crystal; symmetry; system; functional; remark; result
OZr3(0001); P6_322; -; r2SCAN meta-GGA; on the Zr side of (0001), with the saddle 0.66 eV below the gas; dissociative adsorption barrier of gas-phase NH3 (r2SCAN) 0.00 eV
Al9Ni2Rb(10-10); P6/mmm; ISPIN = 1; r2SCAN meta-GGA; -; WF 3.2 eV
AgCd2GaS4; Pmn21; (010) surface, atoms: as cut; HSE06, as a correction to r2SCAN+rVV10; -; "ionisation potential at the HSE06 level 5.49 eV; HSE06 electron affinity 3.18 eV"
Zn2HfO4; P4122; (100) surface, another cut; r2SCAN meta-GGA; -; surface energy γ 1.5 J/m²
C18PdRh17V36; P-6m2; -; r2SCAN meta-GGA; -; ΔH_f -0.5 eV atom⁻¹
BaCu2Mg5(100); Immm; -; r2SCAN meta-GGA; -; WF 3.3 eV
CsO2Tl; R-3m; -; r2SCAN meta-GGA; -; energy separation between the highest and second-highest valence bands at the VBM k-point 0.17 eV
CuF4Li2; Pc; -; r2SCAN meta-GGA; -; ΔH_f -2.6 eV atom⁻¹